Calculated properties

When gaseous ZnEt2(OMe2) (name: (dimethyl ether)diethylzinc) is calculated with binary-encounter-Bethe (BEB) theory on Hartree-Fock orbitals with an ωB97M-V threshold (remark: this method missed its lab check), the total electron ionization (EI) cross-section maximum is 21.5 Å².
When gaseous Si(nPr)F2 (name: difluoro(propyl)silicon) is calculated with binary-encounter-Bethe (BEB) theory on Hartree-Fock orbitals with an ωB97M-V threshold (remark: this method missed its lab check), the total electron ionization (EI) cross-section maximum is 12.0 Å².
We ran binary-encounter-Bethe (BEB) theory on Hartree-Fock orbitals with an ωB97M-V threshold on gaseous As(NMe2) (name: (dimethylamido)arsenic) (remark: this method missed its lab check; a ground state's spin is unsure) and found that its total electron ionization (EI) cross-section maximum is 11.7 Å².
When gaseous MoCl(PMe3)2 (name: chlorobis(trimethylphosphine)molybdenum) is calculated with binary-encounter-Bethe (BEB) theory on G0W0 levels//ωB97X-D3(BJ) (remark: not checked against measurements), the total electron ionization (EI) cross-section maximum is 40.0 Å² and the electron energy at the peak of the ionisation cross section is 64 eV.
We ran binary-encounter-Bethe (BEB) theory on G0W0 levels//ωB97X-D3(BJ) on gaseous Ti(iPr)(OMe)3 (name: isopropyltrimethoxotitanium) (remark: not checked against measurements) and found that its total electron ionization (EI) cross-section maximum is 28.2 Å² and its electron energy at the peak of the ionisation cross section is 78 eV.
We ran binary-encounter-Bethe (BEB) theory on G0W0 levels//ωB97X-D3(BJ) on gaseous ZnCl2(C2H4) (name: dichloro(ethylene)zinc) (remark: this method missed its lab check) and found that its total electron ionization (EI) cross-section maximum is 14.7 Å².
We ran binary-encounter-Bethe (BEB) theory on Hartree-Fock orbitals with an ωB97M-V threshold on gaseous SiCl3(Me-amd) (name: trichloro(N,N'-dimethylacetamidinato)silane) (remark: this method missed its lab check) and found that its total electron ionization (EI) cross-section maximum is 25.0 Å².
When gaseous GaCl3(OMe2) (name: trichloro(dimethyl ether)gallium) is calculated with binary-encounter-Bethe (BEB) theory on Hartree-Fock orbitals with an ωB97M-V threshold (remark: this method missed its lab check), the total electron ionization (EI) cross-section maximum is 18.2 Å².
When gaseous SiF(OMe)3 (name: fluorotrimethoxysilane) is calculated with binary-encounter-Bethe (BEB) theory on G0W0 levels//ωB97X-D3(BJ) (remark: this method missed its lab check), the total electron ionization (EI) cross-section maximum is 17.3 Å².
When gaseous SbHMe2 (name: hydridodimethylantimony) is calculated with binary-encounter-Bethe (BEB) theory on Hartree-Fock orbitals with an ωB97M-V threshold (remark: this method missed its lab check), the total electron ionization (EI) cross-section maximum is 11.1 Å².
When gaseous GeF4(NCMe) (name: (acetonitrile)tetrafluorogermanium) is calculated with binary-encounter-Bethe (BEB) theory on G0W0 levels//ωB97X-D3(BJ) (remark: this method missed its lab check), the total electron ionization (EI) cross-section maximum is 13.1 Å².
We ran binary-encounter-Bethe (BEB) theory on G0W0 levels//ωB97X-D3(BJ) on gaseous GeCl2(NHMe2) (name: dichloro(dimethylamine)germanium) (remark: this method missed its lab check) and found that its total electron ionization (EI) cross-section maximum is 19.6 Å².
We ran binary-encounter-Bethe (BEB) theory on G0W0 levels//ωB97X-D3(BJ) on gaseous MoO2FCl (name: chlorofluorodioxomolybdenum) (remark: not checked against measurements) and found that its total electron ionization (EI) cross-section maximum is 11.0 Å² and its electron energy at the peak of the ionisation cross section is 93 eV.
We ran binary-encounter-Bethe (BEB) theory on G0W0 levels//ωB97X-D3(BJ) on gaseous Ge(allyl)Me3 (name: (allyl)trimethylgermane) (remark: this method missed its lab check) and found that its total electron ionization (EI) cross-section maximum is 21.8 Å².
When gaseous Sb(CF3)2 (name: bis(trifluoromethyl)antimony) is calculated with binary-encounter-Bethe (BEB) theory on Hartree-Fock orbitals with an ωB97M-V threshold (remark: this method missed its lab check), the total electron ionization (EI) cross-section maximum is 11.6 Å².
We ran binary-encounter-Bethe (BEB) theory on G0W0 levels//ωB97X-D3(BJ) on gaseous AlCl2(OMe) (name: dichloro(methoxo)aluminium) (remark: this method missed its lab check) and found that its total electron ionization (EI) cross-section maximum is 13.7 Å².
We ran binary-encounter-Bethe (BEB) theory on Hartree-Fock orbitals with an ωB97M-V threshold on gaseous MnCp(CO)(CNMe) (name: carbonyl(cyclopentadienyl)(methyl isocyanide)manganese) (remark: not checked against measurements; a ground state's spin is unsure) and found that its total electron ionization (EI) cross-section maximum is 23.0 Å² and its electron energy at the peak of the ionisation cross section is 82 eV.
We ran binary-encounter-Bethe (BEB) theory on Hartree-Fock orbitals with an ωB97M-V threshold on gaseous Ga(allyl)3 (name: tris(allyl)gallium) (remark: this method missed its lab check) and found that its total electron ionization (EI) cross-section maximum is 25.2 Å².
We ran binary-encounter-Bethe (BEB) theory on G0W0 levels//ωB97X-D3(BJ) on gaseous Ti(MeCp)H3 (name: trihydrido(methylcyclopentadienyl)titanium) (remark: not checked against measurements) and found that its total electron ionization (EI) cross-section maximum is 19.8 Å² and its electron energy at the peak of the ionisation cross section is 72 eV.
When gaseous Ga(tBu)3 (name: tris(tert-butyl)gallium) is calculated with binary-encounter-Bethe (BEB) theory on G0W0 levels//ωB97X-D3(BJ) (remark: this method missed its lab check), the total electron ionization (EI) cross-section maximum is 39.7 Å².
When gaseous VBr4 (name: vanadium tetrabromide) is calculated with binary-encounter-Bethe (BEB) theory on G0W0 levels//ωB97X-D3(BJ) (remark: not checked against measurements), the total electron ionization (EI) cross-section maximum is 20.1 Å² and the electron energy at the peak of the ionisation cross section is 64 eV.
We ran binary-encounter-Bethe (BEB) theory on G0W0 levels//ωB97X-D3(BJ) on gaseous Lu(OH)3 (name: trihydroxolutetium) (remark: not checked against measurements) and found that its total electron ionization (EI) cross-section maximum is 10.2 Å² and its electron energy at the peak of the ionisation cross section is 102 eV.
When gaseous Ru(C4H6)(CO) (name: (butadiene)(carbonyl)ruthenium) is calculated with binary-encounter-Bethe (BEB) theory on G0W0 levels//ωB97X-D3(BJ) (remark: not checked against measurements), the total electron ionization (EI) cross-section maximum is 21.2 Å² and the electron energy at the peak of the ionisation cross section is 74 eV.
When gaseous SiClBrI2 (name: bromochlorodiiodosilane) is calculated with binary-encounter-Bethe (BEB) theory on Hartree-Fock orbitals with an ωB97M-V threshold (remark: this method missed its lab check), the total electron ionization (EI) cross-section maximum is 19.2 Å².